First-principles data

PBEsol run on AlLaZn3 (I4mm, no. 107), +1.6% [110] uniaxial strain, lateral dimensions fixed finished: density of states within about 0.2 eV of the Fermi level = 0.444 states/eV per atom, energy relative to the unstrained cell = 1.598 meV/atom, uniaxial stress, positive in tension = 1.956 GPa
LDA run on HgPt2Sc (P4/mmm, no. 123) finished: density of states within about 0.2 eV of the Fermi level = 0.525 states/eV per atom, mean Fermi velocity = 4.727 10⁵ m/s
r2SCAN run on Hf2N4Ta3 (P-3m1, no. 164) finished: density of states within about 0.2 eV of the Fermi level = 0.292 states/eV per atom
PBEsol run on LaZn2In (Cmcm) finished: density of states within about 0.2 eV of the Fermi level = 0.350 states/eV per atom